Computed values

orthorhombic NaLiTa2O6 in Pmm2, #25 / PBEsol (remark: doubtful) / direction-averaged hole mass mh (harmonic mean): 1.702 m0
cubic RuCuAl in F-43m, #216 / PET-MAD-S 1.6 (machine-learned potential) / cell volume per atom: 14.8 A^3/atom
cubic Ni in Fm-3m, #225 / PBE / net magnetization: 0.65 μB per atom [measured: saturation moment per atom = 0.6 μB (bulk value)]
trigonal InGaN2 in P3m1, #156, uniaxial strain ε = +1.2% along [0001] / AM05 / strain energy: 1.531 meV per atom / uniaxial tensile stress (negative in compression): 3.112 GPa